Calculated properties

TM run on (001) CuPt surface (space group No. 141), 20.9 Å thick layer (remark: doubtful: it includes the strain energy of another functional's geometry) finished: specific surface energy = 2.3 J m⁻²
DFT-r2SCAN run on (11-20) Ni2CoFe surface (space group No. 164), 7.4 Å thick layer finished: specific surface energy = 2.5 J m⁻²
DFT-HSE06 run on (010) Cd2Rb2OSe2 surface (space group No. 12), 8.5 Å thick layer finished: specific surface energy = 0.4 J m⁻²
DFT-HSE06 run on (11-20) NiIr2Ru3 surface (space group No. 156), 6.7 Å thick layer (remark: doubtful: it includes the strain energy of another functional's geometry) finished: specific surface energy = 3.4 J m⁻²